{"formula": "Na3SmBr6", "sg": "R-3, rhombohedral", "case": "Sm_Na, site 6c at 0 0 0.31", "xc": "r²SCAN+rVV10 with HSE06 band edges", "number of unpaired electrons outside 4f shells in charge state +2": 0.00, "number of unpaired electrons outside 4f shells in charge state +1": 1, "number of unpaired electrons outside 4f shells in charge state -1": 3}
{"formula": "KGdPdO3(20-1)", "sg": "C2/m, monoclinic", "case": "top layer O, then K", "xc": "DFT (r2SCAN)", "Δz of surface O (positive away from the slab center) [angstrom]": -0.28}
{"formula": "NbBr4 (niobium tetrabromide)", "sg": "C2/m, monoclinic", "case": "(001) slab, top layer 2 Br, then Br", "xc": "r²SCAN+rVV10", "Δz of surface Br (positive away from the slab center) [angstrom]": 0.01}
{"formula": "RbY3F10(100)", "sg": "Fm-3m, cubic", "case": "top layer Y, then half a layer of Rb and 4 F", "xc": "DFT (r2SCAN)", "occupied surface-state energy relative to the VBM [eV]": 0.13, "azimuthally averaged tensile surface stress [N/m]": 0.4}
{"formula": "Ba2UO2(PO4)2", "sg": "P-1", "case": "(01-1) surface, ending in O over 2 O, from the bulk band edges", "xc": "hybrid DFT (HSE06)", "valence band maximum below the vacuum level [eV]": 7.72}
{"formula": "A15 Mo3Al", "sg": "Pm-3n, cubic", "case": "dilute solid solution of tin", "xc": "DFT (r2SCAN)", "remark": "it replaces Al", "heat of solution ΔH_sol at the solubility limit [eV]": 0.26, "solute-induced volume change [Å³ per solute atom]": 5.9}
{"formula": "BaxSr1−xO (x = 0.892)", "sg": "Fm-3m, cubic", "case": "random-alloy phase", "xc": "hybrid DFT (HSE06)", "computed band gap [eV]": 3.43}
{"formula": "ThNBr (thorium nitride bromide)", "sg": "P4/nmm, tetragonal", "case": "H_i, in the growth that favours it most", "xc": "r²SCAN+rVV10 with HSE06 band edges", "formation energy E_f of the defect with charge +1 for a Fermi level at the top of the valence band [eV]": -0.52, "formation energy E_f of the defect with charge -1 for a Fermi level at the top of the valence band [eV]": 4.41}
{"formula": "Rb3Cr(OH)6(10-14)", "sg": "R-3c, rhombohedral", "case": "top layer H, then Rb0.5OH2 (out of RbO2H2), Rb0.5O (out of RbO2H2), O and RbCr, from the bulk band edges", "xc": "r²SCAN+U", "EA [eV]": 0.43}
{"formula": "C4H12CaO10", "sg": "P-1", "case": "(010) surface, ending in H over H and H", "xc": "r²SCAN+rVV10", "azimuthally averaged tensile surface stress [N/m]": 0.2}
{"formula": "Sr3Mg4In4(121)", "sg": "Immm, orthorhombic", "case": "top layer Mg, then In", "xc": "DFT (r2SCAN)", "workfunction [eV]": 3.47}
{"formula": "BiGaTeO6", "sg": "P312, trigonal", "case": "V_Ga, in the growth that favours it most", "xc": "r²SCAN with HSE06 band edges", "remark": "further charges may be stable", "midgap formation energy [eV]": 1.68}